Computed values

When HfWO<sub>4</sub> (hafnium tungsten oxide) (Pc) is calculated with PBE (remark: doubtful: the cell and its end members may not have kept one structure), the formation energy referenced to the P21/c phases of HfO<sub>2</sub> and WO<sub>2</sub> is 63.70 meV/atom.